Simulation summary

[r2SCAN] Ti₂CaBaO₆ [Amm2], biaxially strained by -1.5% in the (010) plane: longest distance from Ca to its first shell of neighbours = 2.825 Å, strain normal to the (010) plane = 0.789 %
[PBEsol] Ag5Cu4 [I4/mmm]: density of states within about 0.2 eV of the Fermi level = 0.299 states/eV per atom
[WC] V2MoNi [P4/mmm], at 6 GPa: calculated band gap = 0.00 eV
[PBEsol] Na2CaBr4 [I4/mmm]: mean electron mass = 0.39 electron masses